Task: estimate the optB88-vdW//rev-vdW-DF2 result for the CH3C(C)CHC* + O* → CH2C(C)CHC* + OH* step on the (0001) surface of Ru (remark: not checked against measurements).
Answer: ΔE_rxn (species adsorbed separately) 0.71 eV

Q: What does r²SCAN+rVV10//rev-vdW-DF2 give for the N2H4* + Cl* → NH2NH* + HCl* step on the (321) surface of Mo (remark: not checked against measurements)?
A: The ΔE_rxn (species adsorbed separately) is 1.76 eV.

Task: estimate the r²SCAN+rVV10//rev-vdW-DF2 result for cyclo[CCH(O)CHCHCHCH2]_ads → cyclo[CCH(O)CHCHCHCH]_ads + H_ads at the rhodium (211) surface (remark: not checked against measurements; the slab's lower magnetic state isn't used).
Answer: ΔE_rxn (species adsorbed separately) -0.35 eV

Task: estimate the HSE06-D3(BJ)//r²SCAN+rVV10 result for the reaction AsHC(CH3)3* → AsH* + H* + CH2C(CH3)2(g) (β-hydride elimination; the group's β H atom goes to a surface Si atom that is two bonds from its site) at the two atoms of one dimer (Si-AsHC(CH3)3 and Si-H) on clean Si(001)-(2×1) apart from the reaction site (2.36 nm² cell) (remark: not checked against measurements; a bare dimer is flat rather than buckled in some state).
Answer: energy of reaction to the separated products 1.35 eV, energy change of reaction up to the adsorbed products 1.01 eV and energy required to desorb the gaseous product 0.34 eV

Task: estimate the optB88-vdW//r²SCAN+rVV10 result for the reaction [C2H3O2]* + HfCp2Me2 → Me* + [C2H3O2]Hf(C5H5)2Me (HfCp2Me2 = bis(cyclopentadienyl)dimethylhafnium) at a full inhibitor layer of acetic acid (bound by AcOH + OH* → C2H3O2* + H2O; 3.4 per nm²) on OH-terminated amorphous SiO2 (4.1 OH nm⁻²) (1.45 nm² cell) (remark: not checked against measurements; one patch of a glass that a learned potential made; the separated products may be too high; the slab has a lower form).
Answer: reaction energy from the separated reactants to the separated products -0.88 eV